zinc-blende InAs (space group F-43m), temperature: 300, grain: 20 by Boltzmann equation in PET-MAD, on a structure that the potential relaxed and DFT didn't => mean LTC in 20 nm grains at 300 K from Boltzmann transport calculations using a machine-learned force field 3.21 W/mK